Simulation summary

N6Zn [C2, monoclinic] was studied in mBEEF, where its calculated largest Eg near the Fermi energy equals 4.083 eV and its calculated HOMO-LUMO gap equals 4.083 eV.
Within r2SCAN+D3(BJ), the (110) surface of Sr3Al2Ge4 [C2/m] (3.9 Å film) is found to have a calculated E_gap of 0.23 eV.
Within DFT (r2SCAN), Mo2NbW3 [P4/mmm, tetragonal] is found to have a unit-cell parameter a of 3.180 Å and a unit-cell edge length c of 9.561 Å.
A neutral S-on-As antisite defect in AgAsCu2S4 [I-42m, tetragonal] (40-atom cell) was studied in hybrid DFT (HSE06), where its calculated HOMO-LUMO gap equals 0.555 eV, its total magnetization of the cell equals 1 μ_B and its maximum atom-resolved spin moment equals 0.132 μ_B.
A Ge substitutional on Ga in digallium trisulfide (Ga2S3) [I4_1md, tetragonal] (1 in 16) was studied in DFT (PBEsol), where its total magnetization of the cell equals 1 μ_B and its maximum atom-resolved spin moment equals 0.176 μ_B.
Ag2I8KLi4Na [Cm, monoclinic] was studied in DFT (PBEsol), where its mean atomic volume equals 36.1 Å3/atom.
A Ge substitutional on In (next to 4 N) in AsIn4N3 [Cm, monoclinic] (1 in 16) was studied in DFT (r2SCAN), where its unit-cell parameter a equals 13.67 Å, its unit-cell parameter b equals 3.721 Å, its unit-cell edge length c equals 6.416 Å, its mean distance between the dopant and its 4 nearest neighbours equals 2.001 Å and its relative change in volume per atom equals -1.483 %.
Bi2CaO6 [P-31m, trigonal] was studied in DFT (PBEsol), where its bulk modulus equals 86 GPa.
Within DFT (r2SCAN), the (110) surface plane of MgPdZnZr [F-43m, cubic] (13.7 Å film) is found to have a mean distance to the closest neighbouring atom of 2.747 Å, a slab thickness between the outermost nuclei of 11.62 Å and a smallest interatomic separation of 2.644 Å.
A Si substitutional on Ga (site 1 of 5) in ordered In0.125Ga0.875Sb [Pmm2, orthorhombic] (1 in 14) was studied in DFT (r2SCAN), where its calculated HOMO-LUMO gap equals 0.000 eV.
Within DFT (r2SCAN), a Li substitutional on Ag in α′-Ag3In (1 in 24) is found to have a unit-cell parameter a of 4.180 Å, a mean distance between the dopant and its 12 nearest neighbours of 2.936 Å and a relative change in volume per atom of -0.346 %.
Si substituting for Al in Hf2Al [I4/mcm] (12.5% Si) was studied in DFT (r2SCAN), where its unit-cell parameter a equals 6.770 Å, its unit-cell edge length c equals 5.238 Å, its mean distance between the dopant and its 10 nearest neighbours equals 2.802 Å and its relative change in volume per atom equals -1.087 %.